Simulation summary

* the gas-phase dissociative electron attachment e⁻ + Ru(allyl)I(CO)3 → Ru(allyl)(CO)3⁻ + I: PBE0-D3(BJ)//ωB97X-D3(BJ) (remark: not checked against measurements) Eth (thermochemical, 0 K) 0.42 eV
* reaction Ru(hfac)* + O* → Ru* + CF3C(O)2CHC(CF3)O* on Ru(0001), hfac: hexafluoroacetylacetonate: harmonic transition-state theory on r2SCAN+rVV10//rev-vdW-DF2 (remark: the same calculation in rev-vdW-DF2 missed its lab check on barriers; the saddle is only one stage's, and another may be higher; a lower path, on which other bonds change too, may exist; the barrier may be far too high, as the path may not begin at the reactant's lowest pose; DFT didn't follow the whole path) log10 k_fwd (s⁻¹ per site, unit coverages) at 200 °C -15.9, log10 k_fwd (s⁻¹ per site, unit coverages) at 300 °C -10.8, log10 k_fwd (s⁻¹ per site, unit coverages) at 400 °C -7.2, log10(k_rev/s⁻¹) at 300 °C, per site at unit coverages 0.2
* monoclinic HfO2, defect pair of substitutional Zr on the Hf site and an O monovacancy, on the O site with 4 Hf neighbours at a mean 2.20 Å, net spin 1 μB at charge -1 and 0 μB at charge -2: DD-r2SCAN (remark: the spin is unsure; the host also self-traps holes; such values missed their lab check) vertical optical emission energy, defect to valence band, charge -2 before capture 5.42 eV
* one Ta atom on defect-free freestanding single-layer 1T-SnS2: HSE06+rVV10 on r2SCAN+rVV10 geometries (remark: not checked against measurements; may not be converged; a lower state that displaces an atom of the sheet isn't counted) activation energy for penetration of the sheet from its lowest-energy site 3.68 eV
* α-Al2O3 [R-3c, rhombohedral], defect pair of a H interstitial and a H interstitial, charge +1, spin 1/2, about C1 symmetry, nucleus: O with 1 H at 1.06 Å and 4 Al at 1.91 to 2.15 Å, 2.14 Å from the atom with the most spin: HSE06 (remark: this charge is never the stable one) ¹⁷O HFC principal value Aii (lowest in magnitude) -30.6 MHz, intermediate-magnitude principal value of the ¹⁷O hyperfine tensor -30.8 MHz, largest-magnitude principal value of the ¹⁷O hyperfine tensor -88.0 MHz, core-polarization contribution to the ¹⁷O isotropic hyperfine coupling constant 15.2 MHz
* aqueous deprotonation reaction [Au(OH)2(H2O)2]⁺ → [Au(OH)3(H2O)] + H⁺: ωB97M-V/SMD//B3LYP-D4 with 12 explicit outer waters plus a DLPNO-CCSD(T) correction found without them (remark: the same calculation in ωB97M-V/SMD missed its lab check; the method's mean absolute error on like measurements is 1.9 log units) pKa (25 °C) 2.5
* amorphous Si3N4 with surface densities of 4.3 NH2 and 4.3 NH per nm², reaction [C2H3O2]* + MoCl5 → Cl* + [C2H3O2]MoCl4 at a full inhibitor layer of acetic acid (bound by AcOH + NH2* → C2H3O2* + NH3; 4.3 per nm²), less one molecule per cell,, 1.16 nm² cell, gas at 10 Pa: transition-state theory on optB88-vdW//r2SCAN+rVV10 (remark: not checked against measurements; its edge-sharing tetrahedra may be unusually reactive; its electronic state is in doubt; one patch of a glass that a learned potential made; the slab has a lower form; with estimated vibrations) log10 of the net turnover frequency in s⁻¹ at 250 °C, neglecting competing reactions -9.5, log10 of the net turnover frequency in s⁻¹ at 400 °C, neglecting competing reactions -7.9, log10 of the net turnover frequency in s⁻¹ at 550 °C, neglecting competing reactions -6.8
* gaseous SiCl(OMe)2⁻, singlet, anion of: chlorodimethoxosilicon: ωB97X-D3(BJ) Si Hirshfeld charge 0.03 e, Cl Hirshfeld charge -0.39 e, Hirshfeld charge per OMe ligand -0.32 e
* adsorbed CH3NNH on Pt(111): RPBE//rev-vdW-DF2 (remark: the same calculation in rev-vdW-DF2 missed its lab check on binding energies) free energy of adsorption with harmonic vibrational contributions at 200 °C and 10 Pa 0.71 eV, free energy of adsorption with harmonic vibrational contributions at 300 °C and 10 Pa 0.97 eV, free energy of adsorption with harmonic vibrational contributions at 400 °C and 10 Pa 1.23 eV
* reaction Mo((CH3)3CN)2(N(CH3)2)2* → Mo((CH3)3CN)2(CH3NCH2)(N(CH3)2)* + H* on Mo(110) precovered with 2.3 (CH3)3CN per nm², 1.75 nm² cell: harmonic transition-state theory on RPBE//rev-vdW-DF2 (remark: may be too fast, as any rise to the separated fragments isn't counted; the reactant is unbound in this method, so this means little) log10 of the forward rate constant in s⁻¹ at 200 °C 7.5, log10 of the forward rate constant in s⁻¹ at 300 °C 8.3, log10 of the forward rate constant in s⁻¹ at 400 °C 9.0
* clean Cu(111), RuO4 adsorbed on a full inhibitor layer of pyridine (bound by pyridine → C5H4N* + ½ H2; 4.7 per nm²), less one molecule per cell,, 1.48 nm² cell, gas at 10 Pa: transition-state theory on optB88-vdW//r2SCAN+rVV10 (remark: not checked against measurements; with estimated vibrations) log10 θ_mol,eq (fractional, non-reactive) at 250 °C 0.0
* InGaZnO4 [P2/m, monoclinic], defect pair of substitutional Li on the Zn site and a H interstitial, Ga and Zn ordered in rows, charge 0: r2SCAN (remark: such values missed their lab check, which had only other elements) Ga 2p XPS binding energy shift from the pristine host (initial-state approximation, one atom 2.9 Å away from the defect center) 0.19 eV, Zn 2p XPS binding energy shift from the pristine host (initial-state approximation, one atom 2.9 Å away from the defect center) 0.16 eV, In 3d XPS binding energy shift from the pristine host (initial-state approximation, one atom 3.2 Å away from the defect center) 0.03 eV, Ga 2p XPS binding energy shift from the pristine host (initial-state approximation, one atom 3.3 Å away from the defect center) 0.20 eV, Ga 2p XPS binding energy shift from the pristine host (initial-state approximation, one atom 3.5 Å away from the defect center) -0.11 eV, Zn 2p XPS binding energy shift from the pristine host (initial-state approximation, one atom 3.6 Å away from the defect center) -0.08 eV
* antipolar o-HfO2 (Pbca) containing 3.12% La and 3.12% Gd on a cation basis plus compensating V_O on 1.56% of the O sublattice, stress-free, one quasi-random Hf30LaGdO63 cell: r2SCAN+rVV10 CN_eff(La) 6.3, average bond length lav of La 2.399 Å, CN_eff(Hf) 6.7, average bond length lav of Hf 2.132 Å, CN_eff(Gd) 6.8, average bond length lav of Gd 2.290 Å
* the aqueous cleavage of the Si-O bond of Si(OH)2F-OSi(OH)3 (a cluster model of SiO2) by HF2⁻ with NH4⁺, 3 further explicit waters, etchant at 1 mol/L, its parts already together, associative path: ωB97M-V/SMD//B3LYP-D4 (remark: this method missed its lab check) electronic energy of the entrance-channel complex relative to the separated-reactant asymptote -66.2 kJ/mol, electronic energy of TS1 (Si–F bond formation) relative to the isolated reactants -57.4 kJ/mol, relative electronic energy of the first intermediate (adduct, separated reactants = 0) -81.6 kJ/mol, second-step (2 H transfers) transition-state electronic energy relative to the reactants at infinite separation -40.2 kJ/mol, Eel(INT2, adduct) − Eel(separated reactants) -47.2 kJ/mol, electronic energy of the silicon–oxygen bond cleavage transition state (TS3) referenced to the infinitely separated reactants -42.8 kJ/mol
* a bilayer of α-In2Se3 (fourfold side down) on α-In2Se3 (fourfold side up) in AcBbA BcCaB stacking, at -2% biaxial strain, sites lettered from the bottom, anions in capitals: LDA (remark: not checked against measurements; a layer's own planes slip at some shifts, so it may keep its form only by symmetry) E_VBM − E_vac (top side) -6.329 eV, conduction band edge Ec relative to the vacuum level on the upper side -5.852 eV
* gas-phase reaction GaH2(OiPr) → GaH + iPrOH: CCSD(T)//PBE0-D3(BJ) (remark: not checked against measurements) ΔH(298 K) of reaction 126.5 kJ/mol
* clean TiN(100), reaction Ru(tmm)(CO)3 → Ru(tmm)(CO)2* + CO* (Ru(tmm)(CO)3 = tricarbonyl(trimethylenemethane)ruthenium) at a full inhibitor layer of ethanol (bound by EtOH → C2H5O* + ½ H2; 6.7 per nm²), less one molecule per cell,, 1.78 nm² cell, gas at 10 Pa: transition-state theory on r2SCAN+rVV10 (remark: not checked against measurements; with estimated vibrations) Arrhenius activation energy referenced to the adsorbed state at 250 °C 1.49 eV, base-10 logarithm of the Arrhenius A factor for reaction from the adsorbed precursor state in s⁻¹ at 250 °C 11.3, log10(k/s⁻¹) from the adsorbed state at 250 °C -3.0, log10(k_rev/s⁻¹) at 250 °C 9.5, log10 of the site-normalised forward rate (s⁻¹) at 250 °C, reverse step neglected -11.7
* gaseous AlH(OEt), name: ethoxohydridoaluminium: CCSD(T)//ωB97X-D3(BJ) (remark: not checked against measurements) ionization energy without geometry relaxation 7.61 eV, adiabatic ionization potential 6.72 eV, vertical first electron affinity 0.83 eV, AEA 1.21 eV, E(neutral) − E(anion) at the anion's equilibrium geometry 1.55 eV
* interstitial O in non-crystalline In-Ga oxide of metal ratio In:Ga = 3:1, at a site where it rests at charge 0 as a peroxide ion, with O bonded to Ga at 2.07 Å, In at 2.25 Å, In at 2.61 Å, and O bonded to In at 2.05 Å, In at 2.19 Å: DD-PBE0 (remark: a learned potential made the glass; not checked against measurements, and a related check on crystals missed; a single hole may be bound too weakly; one site in one model) effective electron–electron correlation energy U -0.31 eV
* aqueous half-reaction [Ni(OH)3(H2O)3] + e⁻ ⇌ [Ni(OH)3(H2O)3]⁻: ωB97M-V/SMD//B3LYP-D4 with 12 explicit outer waters (remark: the method's mean absolute error on like measurements is 0.19 V) standard reduction potential E° versus the standard hydrogen electrode 1.47 V
* gas-phase dissociative electron attachment e⁻ + GeMe3(StBu) → GeMe2(StBu)⁻ + CH3: ωB97M-V//ωB97X-D3(BJ) (remark: not checked against measurements) Eth (thermochemical, 0 K) 1.47 eV
* O⁻ production by DEA to gas-phase ClO3F with ClO2F as the neutral fragment: r2SCAN-D4//ωB97X-D3(BJ) (remark: not checked against measurements) Eth (thermochemical, 0 K) 0.84 eV
* sixfold-coordinated site on GaF3(01-12), reaction Ga(hfac)2* + F* → Ga vacancy + GaF(hfac)2(g) at a top Ga atom (originally bonded to 6 F), 2.01 nm² cell: HSE06-D3(BJ)//r2SCAN+rVV10 (remark: not checked against measurements; a state may be metastable) energy to desorb the etch product 3.40 eV
* AlH(CH3)2 + SiH2I2 → AlH(CH3)I + SiH2ICH3 (gas-phase ligand exchange): CCSD(T)//ωB97X-D3(BJ) (remark: not checked against measurements) molar reaction enthalpy ΔrH at T = 298 K -87.0 kJ/mol
* diamond cubic Si, defect pair of a substitutional Sb dopant and a C interstitial, charge +2, spin 1/2, about Cs symmetry, nucleus: Sb with 4 Si at 2.57 to 2.68 Å, part of the defect, 3.86 Å from the atom with the most spin: r2SCAN on HSE06 geometries (remark: the isotropic part lacks core polarization; in a test radical the isotropic part was over 25% off the all-electron value) isotropic ¹²¹Sb hyperfine coupling constant -18.3 MHz, anisotropic HFCC A_dip(¹²¹Sb) (with A∥ = A_iso + 2A_dip) 0.86 MHz
* Ge-doped wurtzite AlN with Ge on 12.5% of cation sites and charge-compensating vacancies on 4.17% of cation sites, stress-free, one quasi-random Al40Ge6N48 cell: LDA basal-plane static dielectric constant at fixed strain 8.47, low-frequency dielectric constant for E ∥ c, clamped cell 10.16
* SiO adsorbed on the Si-terminated (112) surface of tetragonal WSi2: detailed balance with unit sticking on rev-vdW-DF2 (remark: this method missed its lab check on binding energies) log10 of the rate constant for desorption in s⁻¹ at 200 °C -9.0, log10 of the rate constant for desorption in s⁻¹ at 300 °C -4.6, log10 of the rate constant for desorption in s⁻¹ at 400 °C -1.5
* inward migration of oxygen at the aluminum-terminated θ-CuAl2(001) surface, 1.4 O atoms/nm², from its most stable site on the surface to that up to 2.15 Å deep: BEEF-vdW on rescaled rev-vdW-DF2 geometries (remark: not checked against measurements) overall electronic energy barrier (w/o ZPVE) 1.75 eV
* an extra Cu atom in amorphous La2Si2O7, charge 0, mean over cells' lowest sites: HSE06 on r2SCAN geometries (remark: not checked against measurements; a learned potential made the glass; charge or spin leaves the guest in some cells) solution energy relative to an isolated Cu atom -0.65 eV
* H3O⁺-assisted hydrolysis of Ga(OH)2(H2O)–AsH2 (a cluster mimicking GaAs) at the Ga–As bond in water, 2 further explicit waters, etchant at 1 mol/L, hydrolysis: r2SCAN-D4/SMD//B3LYP-D4 (remark: this method missed its lab check; the metal has fewer neighbors than in many solids, so may react far more easily than its film; the metal may hold too few waters; ωB97M-V's barriers on metals are below measured ones) Gibbs energy of activation at 25 °C taken as the largest increase from the reactants or any preceding minimum 59.8 kJ/mol, log10 of the Eyring rate constant per bond (s⁻¹) at 25 °C and 1 M etchant 2.3
* wurtzite-phase ZnO(0001) hydroxylated to a coverage of 5.6 bridge-bonded OH per nm², full inhibitor layer of aniline (bound by aniline + OH* → C6H6N* + H2O), 1.44 nm² cell, 4.9 molecules per nm²: HSE06-D3(BJ)//r2SCAN+rVV10 (remark: r2SCAN+rVV10 missed its lab check on layers' densities and losses; the full layer is unfavourable at 200 °C and 100 Pa) mean ΔE_rxn per molecule -0.08 eV, ΔE_rxn for re-adsorbing the most weakly bound molecule 0.33 eV
* borophosphosilicate glass (Si28B6P4O75, B:P:Si = 3:2:14), one Cl2 molecule: r2SCAN+rVV10 (remark: not checked against measurements; the glass is a bond-switching model; in some cells a lower path may be missing) median permeation barrier over 5 cells (highest point on the lowest-barrier path through the glass, relative to the free gas) 1.40 eV, ZPE-corrected Ea for permeation (energy maximum on the lowest-barrier route through the amorphous solid, relative to the free gaseous permeant, median of 5 cells) 1.45 eV, median diffusion activation energy ED (5 cells, maximum along the most favourable pathway through the glass, measured from the most stable site) 1.76 eV, diffusion barrier including zero-point energy, from the lowest-energy site to the top of the easiest path through the glass (median over 5 cells) 1.77 eV